crystal & case & theory & result \\
\hline
transition state of the gas-phase protolysis PtH2(MeCp)(CH3) + H2 → PtH3(MeCp) + CH4 & S = 0 pathway & ωB97X-D3(BJ) & length of the developing hydrogen–carbon bond 1.72 angstrom; Mayer bond order between the bond-forming H and C atoms 0.25 \\
reactant complex of the gas-phase protolysis Pt(CH3)2(cod) + HBr → Pt(CH3)(cod)Br + CH4 & singlet; cod: 1,5-cyclooctadiene & ωB97X-D3(BJ) & hydrogen–carbon distance for the bond that the reaction forms 2.61 angstrom; Mayer bond index of the H-C bond that the reaction creates 0.00 \\
the transition state of the gas-phase protolysis Al(CH3)(NH2)2 + NH3 → Al(NH2)3 + CH4 & singlet path & ωB97X-D3(BJ) & length of the developing hydrogen–carbon bond 1.44 angstrom; Mayer bond order between the bond-forming H and C atoms 0.43 \\
the reactant complex of the gas-phase protolysis Ga(CH3)2F + HF → Ga(CH3)F2 + CH4 & singlet & ωB97X-D3(BJ) & hydrogen–carbon distance for the bond that the reaction forms 3.36 angstrom; Mayer bond index of the H-C bond that the reaction creates 0.00 \\
the gas-phase protolysis Al(CH3)ClI + HI → AlClI2 + CH4 & - & ωB97X-D3(BJ) & distance between the newly bonded H and C atoms in the second product 1.10 angstrom; Mayer bond order of the new H-C bond in the second product 1.00 \\
protonolysis reaction Co(CH$_{2}$CHCH$_{2}$)(CO)$_{3}$ + HN(CH$_{3}$)$_{2}$ → Co(N(CH$_{3}$)$_{2}$)(CO)$_{3}$ + CH$_{3}$CHCH$_{2}$ in the gas phase & - & ωB97X-D3(BJ) & distance between the newly bonded H and C atoms in the second product 1.10 angstrom; Mayer bond order of the new H-C bond in the second product 0.96 \\
transition state of the gas-phase protolysis Ti(CH3)2Cp2 + N2H4 → Ti(NH2NH)(CH3)2Cp + CpH & S = 0 pathway & ωB97X-D3(BJ) & length of the developing hydrogen–carbon bond 1.44 angstrom; Mayer bond order between the bond-forming H and C atoms 0.53 \\
the product complex of the gas-phase protolysis Co(CH2CHCH2)(CO)3 + HI → CoI(CO)3 + CH3CHCH2 & singlet & ωB97X-D3(BJ) & hydrogen–carbon distance for the bond that the reaction forms 1.10 angstrom; Mayer bond index of the H-C bond that the reaction creates 0.96 \\
transition state of the gas-phase protolysis ScCp2Cl + HCl → ScCpCl2 + CpH & S = 0 pathway & ωB97X-D3(BJ) & length of the developing hydrogen–carbon bond 1.45 angstrom; Mayer bond order between the bond-forming H and C atoms 0.34 \\
reactant complex of the gas-phase protolysis ScCp2Cl + HCOOH → Sc(HCOO)CpCl + CpH & singlet spin state & ωB97X-D3(BJ) & hydrogen–carbon distance for the bond that the reaction forms 3.67 angstrom; Mayer bond index of the H-C bond that the reaction creates 0.00 \\
product complex of the gas-phase protolysis Ni(CH2CHCH2)Cp + H2O2 → Ni(OOH)Cp + CH3CHCH2 & singlet spin state & ωB97X-D3(BJ) & hydrogen–carbon distance for the bond that the reaction forms 1.10 angstrom; Mayer bond index of the H-C bond that the reaction creates 0.95 \\
transition state of the gas-phase protolysis Pt(MeCp)(CH3)2I + HI → Pt(MeCp)(CH3)I2 + CH4 & spin multiplicity 1, reaction step 2/2 & ωB97X-D3(BJ) & hydrogen–carbon distance for the bond that the reaction forms 1.13 angstrom; Mayer bond index of the H-C bond that the reaction creates 0.79 \\
protolysis of Pt(MeCp)Me3 with PH$_{3}$ in the gas phase, yielding Pt(CH$_{3}$)$_{3}$(PH$_{2}$) + MeCpH & MeCpH: 1-methylcyclopentadiene & ωB97X-D3(BJ) & distance between the newly bonded H and C atoms in the second product 1.11 angstrom; Mayer bond order of the new H-C bond in the second product 0.92 \\
transition state of the gas-phase protolysis RhCp(CO)2 + PH3 → Rh(PH2)(CO)2 + CpH & S = 0 pathway & ωB97X-D3(BJ) & length of the developing hydrogen–carbon bond 1.36 angstrom; Mayer bond order between the bond-forming H and C atoms 0.46 \\
transition state of the gas-phase protolysis Pt(CH3)3Cp + CH3CH2OH → Pt(CH3CH2O)(CH3)2Cp + CH4 & S = 0 pathway & ωB97X-D3(BJ) & length of the developing hydrogen–carbon bond 1.34 angstrom; Mayer bond order between the bond-forming H and C atoms 0.52 \\